DFT results

ωB97M-V//ωB97X-D3(BJ) gives gaseous SnI2 (name: tin diiodide) (remark: not checked against measurements) a vertical ionization energy of 8.86 eV, an ionization energy (adiabatic, cation rearranged) of 8.74 eV and an EA_adiab of 1.94 eV. PBE0-D3(BJ)//ωB97X-D3(BJ) gives gaseous Ti(NMe2)2(OH)2 (name: bis(dimethylamido)dihydroxotitanium) (remark: not checked against measurements) a vertical ionization energy of 7.72 eV, an adiabatic ionization potential of 6.81 eV, an EA_adiab of 0.30 eV and a vertical electron detachment energy of the anion of 0.87 eV. r2SCAN-D4//ωB97X-D3(BJ) gives gaseous C2HF (name: fluoroacetylene) (remark: this method's mean absolute error is over its lab check's limit) a vertical ionization energy of 11.10 eV. B2GP-PLYP-D3(BJ)//ωB97X-D3(BJ) gives gaseous Ta(SH)2 (name: bis(sulfanyl)tantalum) (remark: not checked against measurements; a ground state's spin is unsure; spin-contaminated) a vertical ionization energy of 7.37 eV, an ionization energy (adiabatic, cation rearranged) of 5.84 eV, an electron affinity at the fixed neutral geometry of 1.18 eV and an EA_adiab of 1.32 eV. ωB97M-V//ωB97X-D3(BJ) predicts that gaseous ZnCl2 (name: zinc dichloride) has a vertical ionization energy of 11.76 eV. PBE0-D3(BJ)//ωB97X-D3(BJ) gives gaseous RuI(CO)3 (name: tricarbonyliodoruthenium) (remark: not checked against measurements) a vertical ionization energy of 8.46 eV, an adiabatic ionization potential of 7.86 eV and an EA_adiab of 2.83 eV. r2SCAN-D4//ωB97X-D3(BJ) gives gaseous NBr2 (name: nitrogen dibromide) (remark: not checked against measurements) a vertical ionization energy of 9.64 eV, an adiabatic ionization potential of 9.57 eV, an electron affinity at the fixed neutral geometry of 1.61 eV, an adiabatic electron affinity for forming the anion as weakly bound fragments of 2.33 eV and a negative-ion vertical detachment energy (ion made up of loosely held fragments) of 3.94 eV. B2GP-PLYP-D3(BJ)//ωB97X-D3(BJ) gives gaseous PtMe2(cod) (name: (1,5-cyclooctadiene)dimethylplatinum) (remark: not checked against measurements) a vertical ionization energy of 7.98 eV and an adiabatic ionization potential of 7.67 eV.